PET-OMat-S (machine-learned potential) run on Sn7C [P-43m], -3% biaxial strain in the (001) plane (remark: without LO-TO splitting) finished: ω_max(Γ) = 416 cm-1